[r²SCAN+rVV10] α-cristobalite SiO2(101) with 4.9 single silanols per nm², band of the symmetric C-H stretch of CH3 bonded to N (5 modes per cell) at the reacting site after the step La-O-H* + Hf(NMe2)4 → La-O-Hf(NMe2)3* + HNMe2 (earlier: LaCp3 binds at O-H and loses Cp as CpH, then H2O replaces the grafted group's Cp with OH, releasing CpH (twice)), 1.6 nm² cell (remark: such values missed their lab check in r2SCAN+rVV10; other bonds also changed, which the equation doesn't show; the product may have lower forms): harmonic wavenumber (intensity-weighted mean) = 2928 cm-1, anharmonic wavenumber (Morse estimate) = 2799 cm-1, harmonic wavenumber with D in place of H = 2102 cm-1